monoclinic HfO2(010) between TiN(001) electrodes with 7.5 more O per nm², interstitial F (0.6 Å outside the electrode's outer plane; nearest its centre are F at 0.0 Å, Ti at 2.0 Å and Ti at 2.1 Å) in a stack; PBEsol on r2SCAN geometries (remark: atoms' shifts narrowly missed their lab check; one small model of the interface; includes a wider rearrangement of the stack; atoms move off their sites); defect-induced initial-state O 1s binding-energy shift for one atom 2.5 Å from the defect center (higher-valued of 2 site types at that distance) -0.04 eV; defect-induced initial-state O 1s CLS of a single atom at 2.6 Å from the centre of the defect -0.02 eV; defect-induced initial-state Hf 4f CLS of a single atom at 2.7 Å from the centre of the defect 0.26 eV; defect-induced initial-state O 1s CLS of a single atom at 2.9 Å from the centre of the defect -0.01 eV; defect-induced initial-state N 1s CLS of a single atom at 3.0 Å from the centre of the defect -0.26 eV; defect-induced initial-state Ti 2p CLS of a single atom at 3.0 Å from the centre of the defect 0.02 eV
monoclinic HfO2 in P21/c, interstitial F atom neighboring a Ti-on-Hf substitution, charge -2, spin 1/2, about C1 symmetry, nucleus: Ti with 7 O at 1.97 to 2.39 Å, part of the defect and with the most spin; DD-PBE0 on HSE06 geometries (remark: transition-metal guests' couplings missed their lab check; much of the isotropic part may be the PAW potential's error; the orbital term is left out, and may be large); isotropic part of the ⁴⁷Ti hyperfine tensor 40.4 MHz
rock-salt MgO, vacant O site neighboring an Al-on-Mg substitution, charge +1, atom: O with 1 Al at 1.94 Å and 5 Mg at 2.12 to 2.26 Å, 1.9 Å from the defect; HSE06 ΔSCF on r2SCAN geometries (remark: such values missed their lab check); O 1s XPS chemical shift relative to the defect-free host 0.78 eV
monoclinic ZrO2 in P21/c, Ti on Zr's site next to a vacancy of O, charge +1, spin 1/2, on the O site with 3 Zr at a mean 2.09 Å, about C1 symmetry, nucleus: Ti with 6 O at 1.95 to 2.33 Å, part of the defect and with the most spin; PBEsol on HSE06 geometries (remark: transition-metal guests' couplings missed their lab check; the orbital term is left out, and may be large); dipolar hyperfine constant T for ⁴⁷Ti (A∥ = a_iso + 2T) 12.3 MHz
Mg(11-20) surface in P63/mmc, 15.9 Å slab, with a stepped cut in a cell of 5.14 × 10.99 Å; r2SCAN; workfunction 3.6 eV [observed: Mg (hcp, P63/mmc): work function 3.66 eV]
Cl migration along the Σ5 (210)[001] symmetric tilt grain boundary in fcc Ir; r2SCAN (remark: this method missed its lab check); segregation energy, E_seg, with respect to the most stable bulk site in Ir (negative for attraction) -2.05 eV
borosilicate glass (BSG) with 4 B atoms per 15 Si atoms (Si30B8O72 cell), reaction B-O + H2 → B-H + H-O of one molecule with one B-O bond, at one 1.37 Å bond picked for a low transition state, with the attacked B bonded to 3 O, and the leaving O to 1 B and 1 Si at an angle of 125° to the bond; PBE0-D3(BJ) on r2SCAN+rVV10 geometries (remark: the glass is a bond-switching model; the attacked bond doesn't fully break); calculated zone-center band gap of the transition-state supercell 8.15 eV; calculated Γ-point electronic gap of the cell in the reaction's final state 7.52 eV
MgF2 in P42/mnm, rutile-type structure, in shear on (001) along [010], other stresses relaxed; PBEsol; shear force per unit deformed area at 1.4% shear strain 0.74 GPa; shear force per unit deformed area at 3.5% shear strain 1.84 GPa; shear force per unit deformed area at 7% shear strain 3.66 GPa; shear force per unit deformed area at 10.5% shear strain 5.47 GPa; shear force per unit deformed area at 14% shear strain 7.18 GPa; shear force per unit deformed area at 17.5% shear strain 8.85 GPa
RhCl(PF3)2 adsorbed on Rh(211) precovered with 7.9 CH3 per nm², 1.78 nm² cell; r2SCAN+rVV10//rev-vdW-DF2 (remark: the same calculation in rev-vdW-DF2 missed its lab check on clean surfaces; the layer rearranges into a higher form than its reference, and a lower one may exist; a pose with a barely broken bond is lower; an adsorbed state may be short-lived; a bond is so stretched that an adsorbate may be little more than its pieces; it may split as it lands; the search may have missed a lower arrangement of the layer; the slab's lower magnetic state isn't used); shift in adsorption energy vs. the clean surface (positive if weaker) 3.19 eV
amorphous Ga2O3, Ga atom (neighbours O at 1.88, 1.91 and 1.91 Å; nearest metal Ga at 3.00 Å; 3.88 Å from the defect) with the most spin in its sphere at an O vacancy holding one H (charge 0; as H on metal; the missing O was bonded to 3 Ga; nearest metals Ga at 1.9 Å, Ga at 2.1 Å, Ga at 2.1 Å, Ga at 3.1 Å and Ga at 3.6 Å); LAK on r2SCAN geometries (remark: not checked against measurements; a learned potential made the glass; the isotropic part lacks core polarization; this form is never the stable one in HSE06); ⁶⁹Ga isotropic hyperfine coupling constant 4446 MHz; ⁶⁹Ga hyperfine tensor eigenvalue closest to zero 4380 MHz; ⁶⁹Ga hyperfine principal value (intermediate in magnitude) 4383 MHz; largest-magnitude principal component of the gallium-69 hyperfine interaction 4574 MHz
Si0.5Ge0.5(100), with OH on each dimer's Si and H on its Ge, on alternate sides of the row, band of the rock of CH3 bonded to N (the 2nd highest in wavenumber of 3 such; 3 modes per cell) at the reacting site after the step O-H* + Hf(NMe2)4 → O-Hf(NMe2)3* + HNMe2, 1.2 nm² cell; r2SCAN+rVV10 (remark: one random arrangement of the alloy; the product may have lower forms); lowest harmonic normal-mode frequency within the band 1146 cm^-1; ω_harm (highest mode of the band) 1151 cm^-1
MgZn7Se8 in F-43m, Y on Mg's site, an ordered alloy; r2SCAN with HSE06 band edges + a hydrogenic model with r2SCAN's band mass (remark: the host's gap may be too narrow; this method missed its lab check); (0/+1) CTL above the VBM 2.47 eV; (0/+1) CTL below the CBM 0.02 eV